HSE06-D3(BJ)//r²SCAN+rVV10 run on α-cristobalite SiO2(101) with 4.9 single silanols per nm², etch step (*O)3SiH + HCl(g) → (*O)3SiCl + H2(g) (HCl replacing H), 1.63 nm² cell finished: computed E_g of the thin slab before reaction, surface states included = 7.73 eV, highest occupied level of the slab relative to the vacuum level before reaction = -9.00 eV, vacuum-aligned LUMO level of the starting slab = -1.27 eV, computed transition-state bandgap of the thin slab with surface states = 6.35 eV, computed thin-slab E_gap incl. surface states after reaction and desorption of any volatile product = 7.63 eV, highest occupied eigenvalue of the reacted slab, referenced to the vacuum level, with no gas-phase products present = -9.05 eV
HSE06-D3(BJ)//r²SCAN+rVV10 run on bare Si(100), with buckled dimers (p(2×2)), reaction ZrCl4 → ZrCl3* + Cl* (dissociative adsorption), 1.18 nm² cell (remark: its k-points omit Γ, so the gap may be too wide; the saddle covers only a later part of the step) finished: computed transition-state bandgap of the thin slab with surface states included = 0.97 eV